DFT results

rhombohedral ZnIn2SnO6 [R3] / r2SCAN / zinc phonon band centre: 162 1/cm / indium phonon band centre: 174 1/cm / tin phonon band centre: 211 1/cm / oxygen phonon band centre: 436 1/cm
Rb2WO4 [C2/m] / r2SCAN / rubidium phonon band centre: 82 1/cm / tungsten phonon band centre: 187 1/cm / oxygen phonon band centre: 422 1/cm
tetragonal Nb3Si [I-4] / r2SCAN / niobium phonon band centre: 167 1/cm / silicon phonon band centre: 340 1/cm
rhombohedral Zn3In2Te6 [R3] / r2SCAN+rVV10 / zinc phonon band centre: 132 1/cm / indium phonon band centre: 118 1/cm / tellurium phonon band centre: 108 1/cm
rhombohedral Ca2La3Sb3O14 [R-3m] / r2SCAN / calcium phonon band centre: 222 1/cm / lanthanum phonon band centre: 136 1/cm / antimony phonon band centre: 237 1/cm / oxygen phonon band centre: 419 1/cm
rhombohedral Ag3Mn3TiS8 [R-3m] / r2SCAN / silver phonon band centre: 68 1/cm / manganese phonon band centre: 174 1/cm / titanium phonon band centre: 140 1/cm / sulfur phonon band centre: 205 1/cm
monoclinic Cu2HgGeSeS3 [Cm] / r2SCAN / copper phonon band centre: 113 1/cm / mercury phonon band centre: 57 1/cm / germanium phonon band centre: 197 1/cm / selenium phonon band centre: 158 1/cm / sulfur phonon band centre: 261 1/cm
hexagonal MnPdGe [P-62m] / r2SCAN / manganese phonon band centre: 143 1/cm / palladium phonon band centre: 121 1/cm / germanium phonon band centre: 173 1/cm
tetragonal Ba2HfVO6 [I4/mmm] / r2SCAN+U / barium phonon band centre: 116 1/cm / hafnium phonon band centre: 159 1/cm / vanadium phonon band centre: 299 1/cm / oxygen phonon band centre: 386 1/cm
VO(SeO3) [P21/c] / r2SCAN+U / vanadium phonon band centre: 332 1/cm / selenium phonon band centre: 256 1/cm / oxygen phonon band centre: 446 1/cm
monoclinic Ba2Co(BO3)2 [C2/m] / r2SCAN+U / barium phonon band centre: 109 1/cm / cobalt phonon band centre: 187 1/cm / boron phonon band centre: 880 1/cm / oxygen phonon band centre: 448 1/cm
monoclinic AgMgP2O7 [C2] / r2SCAN / silver phonon band centre: 129 1/cm / magnesium phonon band centre: 304 1/cm / phosphorus phonon band centre: 629 1/cm / oxygen phonon band centre: 514 1/cm